DSH run on LaAlSe3 (space group C2/m), Se-site As (As_Se) (next to 2 Al), 1/18 substitution finished: calculated HOMO-LUMO energy gap ΔEHL = 1.307 eV, M_tot per cell = 1 μ_B, highest spin magnetic moment among all atomic sites = 0.296 μ_B
r2SCAN0 run on Y3NiAlS7 (space group P63), S-site P (P_S) (site 3 of 3), 1/14 substitution finished: calculated HOMO-LUMO energy gap ΔEHL = 2.306 eV, M_tot per cell = 3 μ_B, highest spin magnetic moment among all atomic sites = 1.485 μ_B
DFT-HSE06 run on Ga4As3Sb (space group P1), Sn substituting for Ga (site 8 of 8), 1 in 16 finished: calculated HOMO-LUMO energy gap ΔEHL = 0.000 eV
HISS run on SnPtSe4 (space group P-3m1), neutral Se monovacancy (V_Se) (site 1 of 4), supercell of 48 atoms finished: calculated HOMO-LUMO energy gap ΔEHL = 0.053 eV
DFT-PBEsol run on 6H-SiC, C-site Ge (Ge_C) (site 1 of 3), dopant: Ge, 16.7% finished: calculated HOMO-LUMO energy gap ΔEHL = 0.000 eV
WC run on Ga5AlP4As2 (space group Pm), P-site N (N_P) (site 1 of 4), 1/8 substitution finished: calculated HOMO-LUMO energy gap ΔEHL = 0.018 eV
HSE12s run on Ga4AlAsSb4 (space group Cm), neutral antisite Sb on the Ga sublattice (Sb_Ga) (site 2 of 4), supercell of 30 atoms (remark: doubtful: the k-points may have missed a band edge, or a crossing of bands) finished: calculated HOMO-LUMO energy gap ΔEHL = 0.410 eV
DFT-HSE06 run on thortveitite (Sc2Si2O7) (space group C2/m), Sc-site Se (Se_Sc), 1/8 substitution finished: calculated HOMO-LUMO energy gap ΔEHL = 2.159 eV, M_tot per cell = 1 μ_B, highest spin magnetic moment among all atomic sites = 0.319 μ_B